Simulation summary

Q: What does r²SCAN give for LiInO$_{2}$ (space group P6$_{3}$/mmc, hexagonal)?
A: The ΔE (vs. P4/mmm phase) is -277.5 meV atom⁻¹.

Task: estimate the r2SCAN+rVV10 result for In$_{2}$SeS (space group P-3m1, trigonal).
Answer: Voigt–Reuss–Hill shear modulus 16.18 GPa, VRH-averaged elastic modulus E 41.11 GPa, second-order elastic constant C$_{11}$ 75.29 GPa, second-order elastic constant C$_{12}$ 25.94 GPa and second-order elastic constant C$_{13}$ 13.31 GPa

Task: estimate the GGA-PBEsol result for GeSi$_{2}$N$_{4}$ (space group P2$_{1}$/m, monoclinic) ((001) biaxial strain, ε = -1%) (remark: doubtful).
Answer: energy relative to the unstrained structure 3.239 meV atom⁻¹

Q: What does GGA-PBEsol give for TaNb3P4 (space group Pmm2)?
A: The density of states N(E) averaged over approximately E$_{F}$ ± 0.4 eV is 0.547 states/eV per atom.

Task: estimate the DFT-LDA result for LiGe$_{3}$O$_{4}$ (space group Cmmm, orthorhombic) (pressurized to 20 GPa).
Answer: density of states N(E) averaged over approximately E$_{F}$ ± 0.2 eV 0.190 states/eV per atom

Task: estimate the GW (G0W0 from PBE) result for cinnabar-type HgTe (remark: doubtful: the result may have an error that comes from the set-up or the analysis).
Answer: calculated band gap E$_{g}$ 1.1 eV
Experiment gives HgTe (zincblende, F-43m) a band gap of 0.0 eV (298 K, zero-gap, direct).

Task: estimate the r²SCAN result for lithium niobite (LiNbO$_{2}$).
Answer: calculated band gap E$_{g}$ 1.8 eV

Task: estimate the PBE+D3(BJ) result for Ca$_{2}$N (space group R-3m, rhombohedral).
Answer: E$_{form}$ -0.8 eV/atom

Q: What does GGA-PBEsol give for MgCrPBr (space group Pmm2) (+1.5% shear strain between [010] and [001])?
A: The calculated band gap E$_{g}$ is 0.0 eV.

Task: estimate the GGA-PBEsol result for Cd$_{2}$InGa$_{3}$O$_{8}$ (space group R-3m, rhombohedral).
Answer: effective mass of electrons 0.18 m_e

Q: What does GGA-PBEsol give for InBSeF$_{4}$ (space group F-43m, cubic)?
A: The V/N is 14 Å3/atom.

Task: estimate the PET-OMat-S (machine-learned potential) result for Si$_{4}$GeSn$_{3}$ (space group P2, monoclinic) (shear strain of +1.5% between the [001] and [010] directions).
Answer: energy relative to the unstrained structure 0.858 meV atom⁻¹ and shear stress σ$_{s}$ 0.674 GPa

Q: What does GGA-PBE give for Mn$_{2}$Nb$_{4}$Si$_{5}$ (space group Ibam, orthorhombic)?
A: The net spin moment is 0.0 μB per atom.

Task: estimate the GGA-PBEsol result for RbLiF2 (space group C2/c) (+2.4% uniaxial strain along [100]).
Answer: effective mass of electrons 0.54 m_e

Task: estimate the SevenNet-0+D3(BJ) (machine-learned potential) result for Ba$_{3}$HfTi$_{2}$O$_{9}$ (space group Cmm2, orthorhombic).
Answer: V/N 14 Å3/atom

Q: What does PBE+D3(BJ) give for ZrNbSe$_{4}$ (space group P-3m1, trigonal)?
A: The E$_{form}$ is -1.1 eV/atom.